compound & space group & theory & formation energy from the elements [eV atom⁻¹] \\
\hline
intermetallic NiCuSn$_2$ & P6$_3$/mmc & r2SCAN meta-GGA & -0.09 \\